r²SCAN predicts that CaPr2B10O19 (C2) has a me* along b of 9.1 mₑ, a me* (10° from [101]) of 14 mₑ and a me* (21° from [10−1]) of 27 mₑ. r2SCAN+U gives rhombohedral Co2FeSnO6 (R3) a conduction-band effective mass parallel to the ab plane of 5.7 mₑ and an effective electron mass in the c direction of 16 mₑ. r2SCAN+rVV10 gives orthorhombic Ba5P4 (Pnma) an effective electron mass in the a direction of 1.7 mₑ, an effective electron mass in the c direction of 2.9 mₑ and a me* along b of 10 mₑ. r2SCAN+rVV10 predicts that monoclinic HgGaAlSe2S2 (C2) has an electron effective mass at 9° from the normal to the ab plane of 0.16 mₑ, an effective mass mn* for electrons 9° away from the a axis of 0.19 mₑ and a me* along b of 0.32 mₑ. r²SCAN predicts that monoclinic Li4ScSbO6 (C2) has a mn* at 2° to the bc-plane normal of 0.60 mₑ, a me* along b of 0.61 mₑ and an effective mass mn* for electrons 2° away from the c axis of 1.2 mₑ. r2SCAN+U predicts that orthorhombic TlFeMo2O8 (Pnma) has a me* along b of 7.7 mₑ. r2SCAN+rVV10 gives monoclinic LiTl2TbCl6 (P2_1/c) an effective mass mn* for electrons 16° away from the c axis of 0.53 mₑ, a mn* at 16° to the bc-plane normal of 0.82 mₑ and a me* along b of 0.83 mₑ. r²SCAN predicts that monoclinic BaSi2O4(OH)2·2H2O (P2_1/c) has an electron effective mass along [101] of 0.47 mₑ, a me* along b of 0.47 mₑ and a me* (3° from [10−1]) of 0.49 mₑ. r2SCAN+rVV10 predicts that Pd(NO3)2 (P21/c) has an effective electron mass in the c direction of 6.1 mₑ and a me* along b of 11 mₑ. r²SCAN predicts that rhombohedral Eu6PoO12 (R-3) has a conduction-band effective mass parallel to the ab plane of 4.3 mₑ and an effective electron mass in the c direction of 15 mₑ. r²SCAN gives monoclinic AgS2O6F2 (P2_1/c) a me* along b of 5.8 mₑ and an effective electron mass in the c direction of 7.2 mₑ. r2SCAN+rVV10 predicts that BaLaO2I (P21/m) has an effective mass mn* for electrons 2° away from the c axis of 0.37 mₑ, a me* along b of 0.44 mₑ and a mn* at 2° to the bc-plane normal of 0.65 mₑ. r²SCAN predicts that rhombohedral HfH2S (R3m) has a conduction-band effective mass parallel to the ab plane of 0.32 mₑ and an effective electron mass in the c direction of 2.2 mₑ. r2SCAN+rVV10 gives tetragonal AgBCl4 (P-42c) a conduction-band effective mass parallel to the ab plane of 0.50 mₑ and an effective electron mass in the c direction of 0.43 mₑ. r2SCAN+rVV10 predicts that C13H15FN2O2 (C2/c) has an effective electron mass in the c direction of 1.8 mₑ. r2SCAN+U+rVV10 predicts that rhombohedral Mn3GeI8 (R-3m) has a conduction-band effective mass parallel to the ab plane of 0.43 mₑ and an effective electron mass in the c direction of 0.71 mₑ. r²SCAN predicts that rhombohedral Li4Sc3GaS8 (R-3m) has a conduction-band effective mass parallel to the ab plane of 0.27 mₑ and an effective electron mass in the c direction of 1.9 mₑ. r2SCAN+rVV10 predicts that monoclinic CsCuS3 (C2/c) has a me* (18° from [101]) of 0.58 mₑ, a me* along b of 0.73 mₑ and a me* (7° from [10−1]) of 3.2 mₑ. r²SCAN predicts that orthorhombic InIrS (Pmn2_1) has an effective electron mass in the a direction of 0.46 mₑ, an effective electron mass in the c direction of 1.1 mₑ and a me* along b of 2.0 mₑ. r²SCAN gives Rb2BiWO4(PO4) (Ibca) an effective electron mass in the a direction of 1.4 mₑ, a me* along b of 2.0 mₑ and an effective electron mass in the c direction of 47 mₑ. r²SCAN gives monoclinic Na2BePH (P2_1/m) a me* along b of 0.33 mₑ, an effective electron mass in the c direction of 0.33 mₑ and an electron effective mass m* parallel to the reciprocal axis a* of 17 mₑ. r2SCAN+U gives monoclinic K2WCl2F4 (C2/m) a me* along b of 4.7 mₑ. r2SCAN+rVV10 gives CsTlCu2I4 (I222) an effective electron mass in the c direction of 1.6 mₑ, an effective electron mass in the a direction of 1.9 mₑ and a me* along b of 4.4 mₑ. r2SCAN+rVV10 predicts that tetragonal Tl2HgCl2F2 (I4/mmm) has a conduction-band effective mass parallel to the ab plane of 0.93 mₑ and an effective electron mass in the c direction of 0.21 mₑ. r2SCAN+U gives triclinic Na3Ti2VO6 (P-1) a me* (17° from [11−1]) of 15 mₑ, a me* (2° from [1−11]) of 22 mₑ and a me* (13° from [011]) of 43 mₑ. r2SCAN+rVV10 predicts that orthorhombic Cs5BiO (Immm) has a me* along b of 0.21 mₑ, an effective electron mass in the c direction of 0.22 mₑ and an effective electron mass in the a direction of 0.23 mₑ. r²SCAN gives BaSrPtO3 (C2/m) a me* along b of 0.15 mₑ, a mn* at 5° to the bc-plane normal of 10 mₑ and an effective mass mn* for electrons 5° away from the c axis of 22 mₑ. r²SCAN gives orthorhombic Cu2GeSe2S (Cmc2_1) an effective electron mass in the c direction of 0.069 mₑ, an effective electron mass in the a direction of 0.13 mₑ and a me* along b of 0.13 mₑ. r²SCAN gives monoclinic BaTiGe2O7 (C2) a me* (6° from [101]) of 3.9 mₑ, a me* (17° from [10−1]) of 13 mₑ and a me* along b of 32 mₑ. r²SCAN predicts that SrAgScSe3 (Pnma) has a me* along b of 0.46 mₑ, an effective electron mass in the a direction of 2.0 mₑ and an effective electron mass in the c direction of 7.2 mₑ. r2SCAN+U gives hexagonal DyMnO3 (P6_3cm) a conduction-band effective mass parallel to the ab plane of 0.69 mₑ and an effective electron mass in the c direction of 11 mₑ. r2SCAN+rVV10 predicts that trigonal RbLiPtBr6 (P312) has a conduction-band effective mass parallel to the ab plane of 6.1 mₑ and an effective electron mass in the c direction of 4.8 mₑ.